Ti₂AlN (P6₃/mmc), vacancy-mediated Fe diffusion, occupying the Al lattice site, associated with a missing Al atom by r2SCAN (remark: this method missed its lab check) → activation energy of diffusion at a fixed vacancy concentration 0.85 eV
IrAl (Pm-3m), vacancy-mediated Au diffusion, occupying the Ir lattice site, associated with a missing Ir atom by optB86b-vdW on r2SCAN geometries (remark: the same calculation in r2SCAN missed its lab check; an upper bound) → activation energy of diffusion at a fixed vacancy concentration 4.22 eV
IrSi (Pnma), Be migration by the vacancy mechanism, on Si's site, paired with a vacancy of Si, axes b < a < c by r2SCAN (remark: this method missed its lab check) → activation energy of diffusion at a fixed vacancy concentration 0.72 eV
TaC (tantalum carbide) (Fm-3m), vacancy-mediated Ca diffusion, occupying the Ta lattice site, associated with a missing Ta atom by PBEsol on r2SCAN geometries (remark: the same calculation in r2SCAN missed its lab check; a saddle isn't fully relaxed) → activation energy of diffusion at a fixed vacancy concentration 5.85 eV
Pd₂Si (palladium silicide) (P-62m), vacancy-mediated In diffusion, occupying the Pd lattice site, associated with a missing Pd atom by PBEsol on r2SCAN geometries (remark: the same calculation in r2SCAN missed its lab check) → activation energy of diffusion at a fixed vacancy concentration 1.18 eV
PtAl2 (Fm-3m), Fe migration by the vacancy mechanism, on Al's site, paired with a vacancy of Al by PBEsol on r2SCAN geometries (remark: the same calculation in r2SCAN missed its lab check) → activation energy of diffusion at a fixed vacancy concentration 0.94 eV
TiB₂ (titanium diboride) (P6/mmm), vacancy-mediated Nb diffusion, occupying the Ti lattice site, associated with a missing Ti atom by PBEsol on r2SCAN geometries (remark: the same calculation in r2SCAN missed its lab check; may not be converged with the cell's size) → activation energy of diffusion at a fixed vacancy concentration 7.22 eV
NbAl₃ (niobium trialuminide) (I4/mmm), vacancy-mediated Ca diffusion, occupying the Al lattice site, associated with a missing Al atom by RPBE on r2SCAN geometries (remark: the same calculation in r2SCAN missed its lab check) → activation energy of diffusion at a fixed vacancy concentration 1.29 eV
Ni₂Al₃ (P-3m1), vacancy-mediated In diffusion, occupying the Al lattice site, associated with a missing Al atom by RPBE on r2SCAN geometries (remark: the same calculation in r2SCAN missed its lab check; an upper bound) → activation energy of diffusion at a fixed vacancy concentration 0.63 eV
Ru₂Al₃ (I4/mmm), vacancy-mediated Nb diffusion, from substitutional Nb on the Ru sublattice plus an Ru vacancy, the most stable pair having Nb on an Al site by r2SCAN (remark: this method missed its lab check; an upper bound) → activation energy of diffusion at a fixed vacancy concentration 2.94 eV
RuSi (ruthenium monosilicide) (Pm-3m), vacancy-mediated Ti diffusion, occupying the Si lattice site, associated with a missing Si atom by PBEsol on r2SCAN geometries (remark: the same calculation in r2SCAN missed its lab check) → activation energy of diffusion at a fixed vacancy concentration 3.76 eV
HfN (hafnium nitride) (Fm-3m), vacancy-mediated Sb diffusion, occupying the N lattice site, associated with a missing N atom by r2SCAN (remark: this method missed its lab check) → activation energy of diffusion at a fixed vacancy concentration 2.81 eV
RuAl (ruthenium aluminide) (Pm-3m), vacancy-mediated Sb diffusion, from substitutional Sb on the Ru sublattice plus an Ru vacancy, the most stable pair having Sb on an Al site by r2SCAN (remark: this method missed its lab check; may not be converged with the cell's size; an upper bound) → activation energy of diffusion at a fixed vacancy concentration 2.17 eV
NbC (Fm-3m), Be migration by the vacancy mechanism, on C's site, paired with a vacancy of C by RPBE on r2SCAN geometries (remark: the same calculation in r2SCAN missed its lab check; the ideal crystal is unstable in this method; sensitive to the numerical settings) → activation energy of diffusion at a fixed vacancy concentration 2.28 eV
Ta₂N (ditantalum nitride) (P-31m), vacancy-mediated Ir diffusion, occupying the Ta lattice site, associated with a missing Ta atom by RPBE on r2SCAN geometries (remark: the same calculation in r2SCAN missed its lab check) → activation energy of diffusion at a fixed vacancy concentration 2.66 eV
ScAl (Pm-3m), vacancy-mediated Sn diffusion, from substitutional Sn on the Sc sublattice plus an Sc vacancy, the most stable pair having Sn on an Al site by RPBE on r2SCAN geometries (remark: the same calculation in r2SCAN missed its lab check; the whole cell distorts, so it may depend on the cell's size; may not be converged with the cell's size; an upper bound) → activation energy of diffusion at a fixed vacancy concentration 0.82 eV
V₂N (divanadium nitride) (P-31m), vacancy-mediated Au diffusion, occupying the V lattice site, associated with a missing V atom by r2SCAN (remark: this method missed its lab check) → activation energy of diffusion at a fixed vacancy concentration 2.05 eV
ZrN (zirconium nitride) (Fm-3m), vacancy-mediated Sc diffusion, occupying the Zr lattice site, associated with a missing Zr atom by PBEsol on r2SCAN geometries (remark: the same calculation in r2SCAN missed its lab check) → activation energy of diffusion at a fixed vacancy concentration 4.55 eV
NbN (niobium nitride) (P-6m2), vacancy-mediated Ag diffusion, occupying the N lattice site, associated with a missing N atom by optB86b-vdW on r2SCAN geometries (remark: the same calculation in r2SCAN missed its lab check; an upper bound) → activation energy of diffusion at a fixed vacancy concentration 2.08 eV
NbB₂ (niobium diboride) (P6/mmm), vacancy-mediated Na diffusion, occupying the Nb lattice site, associated with a missing Nb atom by PBEsol on r2SCAN geometries (remark: the same calculation in r2SCAN missed its lab check) → activation energy of diffusion at a fixed vacancy concentration 6.58 eV
Ni₃Si (trinickel silicide) (Pm-3m), vacancy-mediated Cd diffusion, occupying the Ni lattice site, associated with a missing Ni atom by PBEsol on r2SCAN geometries (remark: the same calculation in r2SCAN missed its lab check; an upper bound) → activation energy of diffusion at a fixed vacancy concentration 0.82 eV
HfC (hafnium carbide) (Fm-3m), vacancy-mediated Os diffusion, occupying the Hf lattice site, associated with a missing Hf atom by RPBE on r2SCAN geometries (remark: the same calculation in r2SCAN missed its lab check; a lower path may be missing) → activation energy of diffusion at a fixed vacancy concentration 3.75 eV
AuAl₂ (purple plague) (Fm-3m), vacancy-mediated Cu diffusion, occupying the Al lattice site, associated with a missing Al atom by optB86b-vdW on r2SCAN geometries (remark: the same calculation in r2SCAN missed its lab check; an upper bound) → activation energy of diffusion at a fixed vacancy concentration 0.88 eV
WC (tungsten carbide) (P-6m2), vacancy-mediated Au diffusion, occupying the W lattice site, associated with a missing W atom by RPBE on r2SCAN geometries (remark: the same calculation in r2SCAN missed its lab check) → activation energy of diffusion at a fixed vacancy concentration 2.96 eV
MoN (molybdenum mononitride) (Pnma), vacancy-mediated Nb diffusion, substituting for Mo, with an Mo vacancy partner, cell setting b < c < a by PBEsol on r2SCAN geometries (remark: the same calculation in r2SCAN missed its lab check; the perfect host can distort, which makes this less sure) → activation energy of diffusion at a fixed vacancy concentration 3.11 eV
RuTi (Pm-3m), In migration by the vacancy mechanism, on Ti's site, paired with a vacancy of Ti by optB86b-vdW on r2SCAN geometries (remark: the same calculation in r2SCAN missed its lab check; an upper bound) → activation energy of diffusion at a fixed vacancy concentration 2.68 eV
NbSi₂ (niobium disilicide) (P6₂22), vacancy-mediated Mg diffusion, occupying the Si lattice site, associated with a missing Si atom by RPBE on r2SCAN geometries (remark: the same calculation in r2SCAN missed its lab check) → activation energy of diffusion at a fixed vacancy concentration 0.74 eV
TaN (P-62m), Ir migration by the vacancy mechanism, on Ta's site, paired with a vacancy of Ta by r2SCAN (remark: this method missed its lab check; may not be converged with the cell's size) → activation energy of diffusion at a fixed vacancy concentration 3.44 eV
TiAlN₂ (I4₁/amd), vacancy-mediated Pd diffusion, alloy with ordered site occupancy, diffusing atom at a N lattice site, forming a pair with a missing N atom by optB86b-vdW on r2SCAN geometries (remark: the same calculation in r2SCAN missed its lab check) → activation energy of diffusion at a fixed vacancy concentration 2.57 eV
Ni₂Si (dinickel silicide) (Pnma), vacancy-mediated K diffusion, Ni-site species + V_Ni pair, cell setting with b < a < c by r2SCAN (remark: this method missed its lab check; an upper bound) → activation energy of diffusion at a fixed vacancy concentration 1.02 eV
Ti₂N (dititanium nitride) (P4₂/mnm), vacancy-mediated vanadium diffusion, occupying the Ti lattice site, associated with a missing Ti atom by r2SCAN (remark: this method missed its lab check) → activation energy of diffusion at a fixed vacancy concentration 2.58 eV
NiAl (nickel monoaluminide) (Pm-3m), vacancy-mediated Ca diffusion, from substitutional Ca on the Ni sublattice plus an Ni vacancy, the most stable pair having Ca on an Al site by optB86b-vdW on r2SCAN geometries (remark: the same calculation in r2SCAN missed its lab check; may not be converged with the cell's size; an upper bound) → activation energy of diffusion at a fixed vacancy concentration 2.36 eV